| compound | case | theory | remark | result |
|---|---|---|---|---|
| vacant O site near the interface of (001)-oriented monoclinic ZrO2 on amorphous SiO2 | 5.9 Å into monoclinic ZrO2 from interface 2, site bonded to 3 Zr | HSE | one site in one model; this method missed its lab check | transition level above valence band of amorphous SiO2 (+1/0) 4.77 eV; transition level below conduction band of amorphous SiO2 (+1/0) 2.70 eV; transition level above valence band of monoclinic ZrO2 (0/-1) 5.06 eV; transition level below conduction band of monoclinic ZrO2 (0/-1) 0.15 eV; transition level above valence band of amorphous SiO2 (0/-1) 5.66 eV; transition level below conduction band of amorphous SiO2 (0/-1) 1.81 eV |
| missing oxygen atom near the interface of o-HfO2(100) on a-SiO2 | 3.0 Å from interface 1 on the orthorhombic HfO2 side, site coordinated by 4 Hf | HSE | one site in one model; a metastable level; this method missed its lab check | transition level above valence band of amorphous SiO2 (-1/-2) 5.86 eV; transition level below conduction band of amorphous SiO2 (-1/-2) 1.61 eV |
| vacancy on the Si site near the interface of SiO2 on the polar faces of 4H-polytype SiC, model 4 | 4H-SiC(000-1)/SiO2, C face, interface 2, 1.3 Å inside the SiC, site coordination 4 C | HSE | one site in one model; one charge is only metastable; the defect moves or rebonds away from this site; this method missed its lab check | transition level above valence band of amorphous SiO2 (-2/-3) 6.75 eV; transition level below conduction band of amorphous SiO2 (-2/-3) 0.72 eV |